Calculated properties

| Compound | Space group | System | Theory | Remark | Result |
|---|---|---|---|---|---|
| ordered Hf₀.₅Zr₀.₅O₂ | Pc, #7 | La replacing Hf adjacent to an O vacancy, polar orthorhombic polymorph, (001) planes occupied alternately by hafnium and zirconium, defect of net charge -1 at the oxygen position 2.04 to 2.13 Å from 2 Hf and 2.17 Å from 1 Zr | r²SCAN | such values missed their lab check, which had only other elements | Zr 3d binding energy shift relative to defect-free bulk in the initial-state approximation (single atom 2.8 Å from the defect centre) -0.74 eV; Zr 3d binding energy shift relative to defect-free bulk in the initial-state approximation (single atom 3.4 Å from the defect centre) -0.29 eV |
| monoclinic zirconium oxide | P2₁/c, #14 | Ta replacing Zr adjacent to H in an interstitial position, q = 0 | r²SCAN | such values missed their lab check, which had only other elements | Zr 3d binding energy shift relative to defect-free bulk in the initial-state approximation (single atom 2.7 Å from the defect centre) 0.13 eV; Zr 3d binding energy shift relative to defect-free bulk in the initial-state approximation (single atom 3.1 Å from the defect centre) -0.01 eV; Zr 3d binding energy shift relative to defect-free bulk in the initial-state approximation (single atom 3.6 Å from the defect centre) 0.12 eV; Zr 3d binding energy shift relative to defect-free bulk in the initial-state approximation (single atom 3.7 Å from the defect centre) 0.00 eV; Zr 3d binding-energy shift from the defect-free crystal in the initial-state approximation (average of 2 atoms 3.8 Å from the defect center) -0.12 eV |